Calculated properties

1. AlSb, zirconium substituting for aluminum (Zr(Al)): r²SCAN+rVV10 distance from the Zr atom to its nearest neighbour, Sb (charge +1) 2.81 Å, displacement of the Zr atom from the lattice site (charge +1) 0.18 Å, distance from the Zr atom to its nearest neighbour, Sb (charge 0) 2.81 Å, displacement of the Zr atom from the lattice site (charge 0) 0.15 Å, distance from the Zr atom to its nearest neighbour, Al (charge -1) 2.87 Å, displacement of the Zr atom from the lattice site (charge -1) 2.41 Å